First-principles data

Calculations on CdPbS₂ in C2/m with rev-vdW-DF2 (remark: doubtful: the cell and its end members may not have kept one structure) yield a mixing enthalpy with respect to Fm3̄m PbS and Fm3̄m CdS of 17.33 meV atom⁻¹.